Computed values

Within r²SCAN ΔSCF, an O atom (neighbours Ga at 1.81 Å (which has 2 O), Zn at 1.95 Å (4 O), Zn at 1.96 Å (4 O); 2.84 Å from the defect) at an O vacancy holding one H (charge -1; as H on metal; the missing O was bonded to 2 Ga and 1 Zn; nearest metals Ga at 1.7 Å, Ga at 1.8 Å, Zn at 3.1 Å, Zn at 3.3 Å and In at 3.4 Å) in InGaZnO4 (amorphous, low density, 5.24 g/cm³) (remark: not checked against measurements; a learned potential made the glass; metals trap two of the electrons, and in HSE06 such forms are almost never as stable as charge +1; without the cell's charged background, about 0.2 eV higher per unit of positive charge) is found to have an EB(O 1s) − ⟨EB(O 1s, defect-free film)⟩ of -0.37 eV.